Computed values

| crystal | space group | system | method | remark | result |
|---|---|---|---|---|---|
| 4H-SiC | - | C–P defect pair (C_i–P_C), 4H polytype, charge -1, C1 symmetry, local vibrational mode: the highest of 2, an asymmetric C-C-Si stretch | r2SCAN | - | fractional contribution of the defect's carbon atom to the kinetic energy of the mode 0.66; fractional contribution to the mode kinetic energy from one C neighbor 1.47 Å from the defect's C 0.27; kinetic energy distribution (KED) fraction for one silicon atom 1.70 Å from the defect's carbon 0.05; inclination to the c axis of the motion of the carbon atom in the defect 68 deg |
| Si | - | O–Pt defect pair (O_i–Pt_Si), charge -1, Cs symmetry, local vibrational mode: the 2nd highest of 2, mostly of atoms other than the defect's O | r2SCAN | - | kinetic energy distribution (KED) fraction for one silicon atom 1.61 Å from the defect's oxygen 0.50; kinetic energy distribution (KED) fraction for one silicon atom 1.62 Å from the defect's oxygen 0.47 |
| α-quartz SiO2 | P3221 | C on Si's site next to Ge on Si's site, charge 0, C1 symmetry, local vibrational mode: the highest of 5, in a phonon gap | r2SCAN | - | fractional contribution of the defect's carbon atom to the kinetic energy of the mode 0.40; squared amplitude of the normalized mass-weighted eigenvector on an O atom close to the defect 0.10; modal KE fraction (O neighbour, 1.38 Å from defect C) 0.07; modal KE fraction (O neighbour, 1.39 Å from defect C) 0.05; inclination to the c axis of the motion of the carbon atom in the defect 66 deg |
| β-Si3N4 | P63/m, No. 176 | C–C defect pair (C_Si–C_N), charge +1, C1 symmetry, local vibrational mode: the highest of 4, in a phonon gap | r2SCAN | the structure may be metastable in r2SCAN | squared amplitude of the normalized mass-weighted eigenvector on a N atom close to the defect 0.27; fraction of the mode's kinetic energy on an N atom 1.54 Å from the defect's C (larger fraction of 2 such atoms) 0.12; kinetic energy distribution (KED) fraction for the defect C atom that is nearest to C 0.09; modal KE fraction (N neighbour, 1.84 Å from defect C) 0.09; squared amplitude of the normalized mass-weighted eigenvector on a Si atom close to the defect 0.06; KE(N)/KE(mode) for N at 1.54 Å from defect C (lower ratio of 2 such atoms) 0.05 |
| m-HfO2 | - | substitutional B impurity at the Hf site (B_Hf), charge 0, C1 symmetry, local vibrational mode: the 2nd highest of 3 | r2SCAN | - | fractional contribution of the defect's boron atom to the kinetic energy of the mode 0.68; modal KE fraction (O neighbour, 1.38 Å from defect B) 0.16; modal KE fraction (O neighbour, 1.40 Å from defect B) 0.12 |